Computed values

| Compound | System | Method | Remark | d(Rh–C) at the transition state for the bond being cleaved [Å] | abs(ν_imag) at the TS, rigid slab [1/cm] | net Bader charge on the adsorbate in the activated complex [e] | Zero-point energy correction to the forward activation energy [eV] |
|---|---|---|---|---|---|---|---|
| the reaction Rh(CH2CHCH2)(CO)2* → Rh(CO)2* + CH2CHCH2* on Rh(211) precovered with 7.5 O per nm² | 1.07 nm² cell | rev-vdW-DF2 | the layer rearranges into a higher form than its reference, and a lower one may exist | 2.43 | 94 | 0.08 | -0.02 |